{"compound": "Gd,Si-codoped polar orthorhombic (Pca2_1) ZrO2 with Gd on 12.5% and Si on 6.25% of the cation sites and compensating vacancies on 3.12% of the O sites", "system": "stress-free, Zr26Gd4Si2O62 SQS supercell, one configuration", "method": "DFT (LDA)", "remark": "not checked against measurements; the polar phase is strongly distorted", "Hill bulk modulus, BH [GPa]": 196, "VRH shear modulus [GPa]": 79}